DFT results

Compound & Symmetry & Case & Functional & Result \\
\hline
BiRhBr6 & C2 & - & PET-OMat-S+D3(BJ) (machine-learned potential) & average volume per atom 31 Å³ per atom \\
CdMgO3Zn & P-4m2, tetragonal & neutral Vac_O (next to 2 Cd and 2 Zn), supercell size: 48 atoms, reference: pure elements & HSE06 & formation energy 2.9 eV \\